CHfOTi (R3m) by TPSS (remark: doubtful: it includes the strain energy of another functional's geometry) -> formation energy from the elements -1.87 eV atom⁻¹
Co5Pd3 (Pm), +0.5% biaxial strain in the (100) plane by DFT-PBEsol -> cell parameter a 4.483 Å, b-axis lattice constant 2.614 Å, unit cell dimension c 8.342 Å, theoretical density 10.43 g cm⁻³, mean distance to the closest neighbouring atom 2.470 Å, shortest Pd–neighbor distance in the first coordination shell 2.533 Å
CdHg4Te5 (I-4m2) by SevenNet-0+D3(BJ) (machine-learned potential) -> average volume per atom 35.2 A^3/atom
Al5As4P (R3m) by GW (G0W0@PBE) -> calculated smallest direct gap 2.885 eV
Ga3InP4 (P-4m2) by DFT-PBEsol -> elastic constant C33 124.0 GPa, elastic constant C44 58.68 GPa, Voigt-Reuss-Hill Poisson ratio ν_VRH 0.257, Vickers hardness (empirical model) 6.977 GPa, polycrystalline longitudinal elastic wave velocity vl 5.694 km/s, shear sound speed (polycrystalline) 3.257 km/s
MnZnTe2 (Cm), -0.75% biaxial strain in the (010) plane by DFT-PBE -> highest spin moment of any atom 4.020 μ_B, strain energy per atom 0.893 meV atom⁻¹, mean in-plane stress σ∥ (positive = tensile) -0.532 GPa
LuO3Y (P3m1) by MACE-MPA-0 (machine-learned potential) -> Hill-averaged shear modulus GH 49.00 GPa, E_VRH 133.0 GPa, elastic constant C11 263.8 GPa, elastic constant C12 148.3 GPa, elastic constant C13 104.1 GPa, elastic constant C33 191.8 GPa
F4SrZn (Cmc21) by DFT-PBEsol -> εs 11.9
Au5Rb (P6/mmm) by MACE-MPA-0 (machine-learned potential) (remark: without LO-TO splitting) -> maximum zone-center phonon frequency (no LO-TO splitting) 154 cm^-1
2H-aluminum monophosphide by vdW-DF-C09 -> Hill-averaged shear modulus GH 42.62 GPa, E_VRH 109.1 GPa, elastic constant C11 145.2 GPa, elastic constant C12 58.12 GPa, elastic constant C13 41.61 GPa
Cd2MgS5Zn2 (R3m) by mBJ -> average electron effective mass 0.29 m_e
ZrGe3O8 (C222), -1% biaxial strain in the (100) plane by DFT-PBE -> calculated smallest direct gap 2.678 eV
Ga4Al2PAs5 (Cm), +1.5% biaxial strain in the (100) plane by DFT-PBEsol -> cell parameter a 20.58 Å, b-axis lattice constant 4.046 Å, unit cell dimension c 6.997 Å, theoretical density 4.474 g cm⁻³, mean distance to the closest neighbouring atom 2.435 Å, shortest Al–neighbor distance in the first coordination shell 2.382 Å
Mg2SSe (P3m1) by DFT-PBEsol -> average volume per atom 24.3 A^3/atom
GeHfO8Si2 (P2/m) by MACE-MPA-0+D3(BJ) (machine-learned potential) -> bulk modulus B 258 GPa
NbPO5 (Cc) by DFT-PBE (remark: doubtful: the cell's symmetry or starting geometry may have kept it from a lower structure) -> theoretical density 4.030 g cm⁻³, mean distance to the closest neighbouring atom 1.693 Å, cell parameter a 12.16 Å, b-axis lattice constant 5.563 Å, unit cell dimension c 5.190 Å, conventional-cell β 106.8 deg